Computed values

We ran DFT-r2SCAN on a self-trapped hole (STH) in spinel In2O4Zn and found that its trapping energy is 0.20 eV, its energy level above the valence band maximum is 0.83 eV and its lattice distortion energy is 0.63 eV.

When a self-trapped electron in BaGa2Ge2O8 (P21/c) is calculated with DFT-r2SCAN (remark: no self-trapped carrier was found), the trapping energy is 0.00 eV.

We ran DFT-r2SCAN on a self-trapped hole (STH) in Ge2MgO7Sr2 melilite and found that its trapping energy is 1.09 eV, its energy level above the valence band maximum is 2.46 eV, its lattice distortion energy is 1.37 eV and its hopping barrier is 0.53 eV.

We ran DFT-r2SCAN on a self-trapped electron in BiSnSbO6 (P-31c) (remark: no self-trapped carrier was found) and found that its trapping energy is 0.00 eV.